First-principles data

## CoNi₆PtSi₈ in Pm
GGA-PBE results
remark: doubtful: it includes the strain energy of another functional's geometry
formation energy referenced to the Pm phases of PtNi₃Si₄ and CoNi₃Si₄: -4.600 meV atom⁻¹